crystal & symmetry & system & method & remark & result \\
\hline
O on N's site near the interface of Al2O3 on GaN(0001) & - & 1.1 Å into the GaN from interface 2, the N face, (000-1), of GaN against Al2O3, at a site bonded to 1 Al + 3 Ga & HISS & one site in one model; shallow levels aren't counted & lowest-energy charge state over the entire GaN bandgap 1 e \\
w-aluminium nitride & - & substitutional calcium impurity at the aluminum site (Ca_Al), charge +1, spin 1, about Cs symmetry, nucleus: N with 4 Al at 1.86 to 1.91 Å, 2.8 Å from the atom with the most spin, mean of 2 alike & DFT-HSE06 & - & ¹⁴N isotropic hyperfine coupling constant 2.14 MHz; ¹⁴N anisotropic hyperfine constant b (A∥ = a + 2b) 1.72 MHz; quadrupolar coupling constant C_Q for nitrogen-14 -0.11 MHz; asymmetry parameter of the electric-field-gradient (EFG) tensor 0.81; site spin magnetisation (Voronoi-cell integration) 0.059 electrons; spin-up minus spin-down s occupation in the atom's PAW sphere 0.002 electrons \\
dissociation of adsorbed SiH3Cl into SiH3* and Cl* on the Ru/Si-terminated (110) surface of CsCl-type RuSi at a F precoverage of 12.3 nm⁻² & - & A = 0.97 nm² & harmonic transition-state theory on optB88-vdW//rev-vdW-DF2 & the same calculation in rev-vdW-DF2 missed its lab check on clean surfaces' barriers; the layer has a lower arrangement that the search missed; the barrier may be far too high, as the path may not begin at the reactant's lowest pose; the surface itself rearranges; counts from the reactant's rearranged layer; the top may be too high, as its layer is in a higher form than the reactant's; may include a further rebuilding of the surface; only an estimate, as no saddle converged & base-10 logarithm of the reaction probability per incident gas molecule at 300 °C, if not blocked by the layer -14.1 \\
ZrO2 (polar orthorhombic, No. 29) doped with Ta on 6.25% of cation sites and N on 3.12% of anion sites & - & stress-free, single Zr30Ta2O62N2 special quasirandom structure, collective polarization reversal through the Pbcm intermediate with oxygen crossing the cation planes & DFT-PBEsol & not checked against measurements & activation barrier for ferroelectric switching 134.2 meV per formula unit; energy of the switched state relative to the initial state, with the dopant sites unchanged 5.3 meV per formula unit; spontaneous polarisation along c, taken as half the switched charge 66.3 μC/cm2 \\
Si32C16O48H32 model of organosilicate glass (SiCOH) in which one bridge in four is CH2 & - & reaction Si-C + HBr → Si-Br + H-C of one molecule with one Si-C bond, for one 1.87 Å Si–C bond selected for low transition-state energy, attacked Si coordinated by 2 O and 2 C, leaving C by 2 H and 2 Si, at 108°, 108° and 120° to the breaking bond & r²SCAN on r²SCAN+rVV10 geometries & the same calculation in r2SCAN+rVV10 missed its lab check on reaction energies; the glass is a bond-switching model & reaction energy ΔE referenced to the isolated molecule and the bare glass, negative if favorable 0.42 eV \\
gaseous ScCl2(NCO) & - & name: dichloro(isocyanato)scandium & binary-encounter-Bethe (BEB) theory on G0W0 levels//ωB97X-D3(BJ) & not checked against measurements & σ_max (total electron-impact ionization) 14.7 Å²; peak position of the electron-impact ionization cross section 76 eV \\
wurtzite AlN co-doped with Mg (8.33% of cation sites) and Zr (8.33% of cation sites) & - & film orientation (0001), 0% biaxial strain, Al40Mg4Zr4N48 simulation cell, one quasi-random structure & r²SCAN+rVV10 & - & average AIM (Bader) charge of Mg 1.70 e \\
Si(100)-(2×1) with coadsorbed NH2 and H (one pair per dimer, all NH2 along one edge of the dimer row) & - & band of the Si-N stretch of NH2 bonded to Si (4 modes per cell) at the reacting site before the step N-H* + MoO2Cl2 → N-MoO2Cl* + HCl, simulation cell of 1.2 nm² & DFT-PBEsol & - & mean bond length ⟨r⟩ of the stretching bonds 1.751 Å \\
GaN(10-10) with one NH2 adsorbed at each top-layer Ga site and one H at each top-layer N site & - & N atom (in H3N2; bonded to H and N, and to Ga of the surface; accepting an H bond from N) of the adsorbed product of the step NH2* + N2H4 → NHNH2* + NH3, 1.01 nm⁻² coverage & r²SCAN ΔSCF on r²SCAN+rVV10 geometries & its lab check passed, but had no case like this; the product may have lower forms & N 1s BE (vs. E_vac of the adsorbate-free surface, one-point calibration to experiment) 402.78 eV; E_B(N 1s) − E_B(substrate N 1s) 1.71 eV; ΔBE_initial(N 1s) vs. substrate peak 0.35 eV; N 1s XPS shift due to final-state effects, measured from the substrate's own peak 1.36 eV \\
4H-SiC (P63mc) with Mg on 1.56% of the Si sites (7.6×10²⁰ cm⁻³) & - & periodic array of neutral dopants, site beside 4 C (quasi-cubic), at the undoped r2SCAN lattice, site symmetry 3m, no spin-orbit coupling & HSE06 on r²SCAN geometries & not checked against measurements; another form is close in energy, and other methods may prefer it; one dopant per cell can't show mixed charge states & number of free charge carriers in the host bands per impurity atom 0.00 \\
NH2NH on Ir(211) precovered with C5HF6O2 (hfac) at 1.6 per nm² & - & 1.82 nm² cell, hfac: hexafluoroacetylacetonate & rev-vdW-DF2 & this method missed its lab check on clean surfaces; the clean surface's cell may differ in width & ΔE_ads relative to the clean surface (positive = weaker adsorption) -0.17 eV \\
CH3 adsorbed on Si-terminated IrSi(011) (axes b < a < c) precovered with 7.6 Si per nm² & - & 1.57 nm² cell & rev-vdW-DF2 & this method missed its lab check on clean surfaces & adsorption energy ΔE_ads (exothermic negative) -2.77 eV; ΔE_ads relative to the clean surface (positive = weaker adsorption) -0.07 eV \\
monoclinic zirconium oxide & No. 14 & niobium–chlorine defect pair (Nb_Zr–Cl_O), charge -1, spin 1/2, on the O site with 3 Zr at a mean 2.09 Å, about C1 symmetry, nucleus: Zr with 6 O at 2.03 to 2.26 Å and 1 Cl at 2.61 Å, 3.62 Å from the atom with the most spin & DFT-HSE06 & hardly checked against measurements for such a metal; the isotropic part lacks core polarization & axial hyperfine parameter b of ⁹¹Zr (defined by A∥ = a + 2b) -0.86 MHz \\
the gas-phase ligand exchange MoBr4 + Al(CH3)3 → Mo(CH3)Br3 + Al(CH3)2Br & - & - & ωB97X-D3(BJ) & - & 298 K reaction entropy at 1 bar 18.7 J/(mol K); zero-point energy correction to the reaction enthalpy 1.9 kJ/mol \\
initially bare Cu2O(111), after replacing 0.8 O per nm² by 2 Cl each & - & removal of one surface atom as CuCl(g), 1.24 nm² cell & RPBE//r²SCAN+rVV10 & not checked against measurements; a rebuilt layer, which a real surface needn't reach; an upper bound; its electronic state is in doubt & energy of removal at the most favourable site found, using surface ligands where any are needed 2.07 eV \\
free-standing (001) slab of polar orthorhombic (Pca21) Hf0.5Zr0.5O2 with 6 cation layers & - & P ∥ c, Hf/Zr layer-ordered, 1×2 supercell, passivated by 2 OH⁻ on the +P face and 2 H⁺ on the −P face, 1 Be_Hf + 1 V_O per 53 Å², dopants in the top cation layer of the −P face & one-shot HSE06 on r²SCAN+rVV10 orbitals and geometries & not checked against measurements; includes a lasting rearrangement of the host; sensitive to the arrangement of H; the k-mesh can miss a band edge & ionization energy at the positive polar face 7.54 eV; ionization potential of the negatively polarized surface 6.88 eV; electron affinity χ of the positively poled surface 2.19 eV; electron affinity χ of the negatively poled surface 1.53 eV; computed bandgap (counting any surface states) 5.35 eV \\
the aqueous oxidation of the Si-Ge bond of SiH2-Ge on an edge of a ten-atom cage cut from silicon and capped with H, as on a (100) face, with Si elsewhere (a cluster model of SiGe) by peracetic acid & - & 3 further explicit waters, etchant at 1 mol/L, one-step oxidation & ωB97M-V/C-PCM//B3LYP-D4 & this method missed its lab check; the change with temperature is unreliable; a structure keeps a stray imaginary mode; ωB97M-V's barriers for Ge and SiGe are far above those from measured etch rates & log10 of the per-bond transition state theory rate in s⁻¹ at 80 °C in 1 M etchant -8.4 \\
h-boron nitride & No. 194 & silicon–beryllium defect pair (Si_B–Be_B), at the measured lattice, charge +1, spin 1/2, about C1 symmetry, nucleus: Be with 3 N at 1.55 to 1.58 Å, part of the defect, 1.58 Å from the atom with the most spin & PBEsol on HSE06 geometries & - & isotropic ⁹Be HFCC a_iso 2.17 MHz; ⁹Be anisotropic hyperfine parameter b (A∥ = a + 2b) -0.58 MHz; e²qQ/h (⁹Be) 2.33 MHz; site spin magnetisation (Voronoi-cell integration) 0.000 electrons \\
Zn2SnO4 (P4122) with Ce/(Ce+Sn) = 6.25% (7.7×10²⁰ cm⁻³) & - & neutral dopants in a periodic supercell, undoped r2SCAN lattice parameters & DFT-r2SCAN & not checked against measurements & mean linear strain ε_lin if the fixed-cell constraint were released 0.203 %; c-axis lattice strain upon cell relaxation 0.226 %; eigenstrain perpendicular to the c axis 0.192 %; lattice strain Δa/a_0 normalised by the number of dopant atoms per unit volume 2.63 Å3; computed strain-induced band-gap shift (dopant lattice strain only) -0.026 eV \\
antimony interstitial in amorphous Ta50Si20N30 & - & relaxed from the largest voids, site-averaged & RPBE on r²SCAN geometries & not checked against measurements; a learned potential made the glass; an estimate, as the glass settled further at some sites & formation energy in the Sb-rich limit (bulk Sb reference) 1.80 eV \\
amorphous indium gallium zinc oxide with an atomic ratio of In:Ga:Zn = 2:1:3 & - & In atom (bonded to 6 O at 2.09 to 2.36 Å), melt-quench model no. 5, without defects & HSE06 on r²SCAN geometries & such values missed their lab check, which had only other elements; a learned potential made the glass & QCC C_Q for In-115 -219 MHz \\
zirconium & No. 194 & fully relaxed (10-10)[-12-10] shear deformation & DFT-r2SCAN & this method missed its lab check & ideal shear strength τ_max (first peak of true stress vs. strain) 3.04 GPa; τ_ideal/G 0.068 \\
gaseous SbFCl & - & name: chlorofluoroantimony & binary-encounter-Bethe (BEB) theory on G0W0 levels//ωB97X-D3(BJ) & not checked against measurements & total electron-impact ionization cross section at 10 eV 0.170 Å²; total electron-impact ionization cross section at 12 eV 0.430 Å²; total electron-impact ionization cross section at 15 eV 1.50 Å²; total electron-impact ionization cross section at 20 eV 3.53 Å²; total electron-impact ionization cross section at 30 eV 6.25 Å²; total electron-impact ionization cross section at 50 eV 8.34 Å² \\
Al(CH3)3* → Al(CH3)2* + CH3* on Al-terminated Al3Ta(110) with 8.6 CH3O nm⁻² preadsorbed & - & A = 1.4 nm² & rev-vdW-DF2 & this method missed its lab check on clean surfaces' barriers; the surface itself rearranges; the layer rearranges into a higher form than its reference, and a lower one may exist; an adsorbed state may be short-lived; the layer has a lower arrangement that the search missed; the saddle has no imaginary mode on a rigid slab; getting through the layer probably has a higher barrier & transition-state energy relative to the separately adsorbed products 1.95 eV \\
amorphous In-Ga-Zn oxide (In:Ga:Zn = 1:4:1) & - & Ga atom (bonded to 4 O at 1.81 to 1.92 Å) (the lower in coupling of 2 such), defect-free, quenched sample 3 & HSE06 on r²SCAN geometries & such values missed their lab check; a learned potential made the glass & ⁷¹Ga QCC (C_Q) -20.4 MHz \\
gas-phase reaction of Ru(CO)3 with HF giving the oxidative-addition product RuHF(CO)3 & - & - & PW6B95-D3(BJ)//ωB97X-D3(BJ) & the same calculation in ωB97M-V missed its lab check on transition metals' reaction enthalpies & ΔH_r(T = 298 K) -132.5 kJ/mol \\
amorphous InGaZnO4 with a low mass density of 5.24 g cm⁻³ & - & O atom (of a hydroxyl; neighbours Zn at 2.00 Å (which has 4 O), Zn at 2.06 Å (4 O), Zn at 2.11 Å (4 O); H at 0.987 Å; 0.99 Å from the defect) at interstitial H (charge +1; as a hydroxyl; nearest metals Zn at 2.4 Å, Zn at 2.4 Å, Zn at 2.7 Å, In at 2.8 Å and Ga at 2.9 Å) & LAK on r²SCAN geometries & such values missed their lab check; a learned potential made the glass; includes a lasting rearrangement of the glass & electric quadrupole coupling constant C_Q of the O-17 nucleus -5.11 MHz; EFG tensor asymmetry 0.40 \\
4H-carborundum & No. 186 & titanium–beryllium defect pair (Ti_Si–Be_Si), 4H polytype, charge -1, spin 1/2, on the hexagonal site of Si and the quasi-cubic site of Si, about C1 symmetry, nucleus: Si with 4 C at 1.86 to 1.90 Å, 1.86 Å from the atom with the most spin, the 3rd highest in isotropic coupling's size of 3 such & DFT-HSE06 & the isotropic part lacks core polarization & ²⁹Si A-tensor principal component of least magnitude 23.5 MHz; ²⁹Si hyperfine parameter A_2 (principal values ordered by magnitude) 23.9 MHz; ²⁹Si principal hyperfine coupling constant of largest magnitude 25.7 MHz \\
a shorted capacitor of wurtzite Zn0.67Mg0.33O (0001) between Ti-ended TiB2(0001) electrodes & - & 8 cation planes thick, ordered alloy with zigzag chains of the rarer cation, AlB2-type TiB2 strained to fit the film, single domain & RPBE on r²SCAN+rVV10 geometries & the same calculation in HSE06 missed its lab check; the electrode is strained by up to 7.3%; an interface reacted; carriers spilled into the film in r2SCAN+rVV10, so barriers and fields reflect a pinned band edge, not the interface & Φ_n (P pointing away from the interface) -1.18 eV; conduction-band offset from the electrode Fermi level (P toward the interface) 0.33 eV; p-type Schottky barrier with polarisation pointing away from the interface 2.98 eV; hole Schottky barrier height with polarization pointing toward the interface 1.47 eV \\
amorphous InZnO_x (In/Zn = 5/1) & - & In atom (bonded to 5 O; 2.69 Å from the defect) at an O vacancy holding two H (charge +2; as one H on metal and a hydroxyl; the missing O was bonded to 2 In and 1 Zn; nearest metals Zn at 1.9 Å, In at 2.3 Å, In at 2.5 Å, Zn at 2.7 Å and In at 3.4 Å) & DFT-r2SCAN & such values missed their lab check, which had only other elements; a learned potential made the glass & QCC C_Q for In-115 296 MHz; EFG tensor asymmetry 0.44 \\
decomposition of adsorbed Al(C2H5)Cl to adsorbed AlCl and adsorbed C2H5 on Al/Ru-terminated RuAl(110) & - & - & harmonic transition-state theory on optB88-vdW//rev-vdW-DF2 & the same calculation in rev-vdW-DF2 missed its lab check on barriers; an earlier saddle may be higher & decadic logarithm of the forward rate coefficient in s⁻¹ at 200 °C 9.0; decadic logarithm of the forward rate coefficient in s⁻¹ at 300 °C 9.6; decadic logarithm of the forward rate coefficient in s⁻¹ at 400 °C 10.0; log₁₀(k_−1/s⁻¹), reverse step, per site with θ = 1 for each reacting adsorbate, T = 300 °C 9.1 \\
Si on W's site beside a vacancy of Se in free-standing monolayer 2H-WSe2 & - & - & dielectric-dependent range-separated hybrid r²SCAN & such values missed their lab check & transition level ε(-1/-2) measured from the VBM 2.75 eV; transition level ε(-1/-2) measured down from the CBM -0.17 eV; absolute (-1/-2) transition level (vacuum level = 0) -3.02 eV \\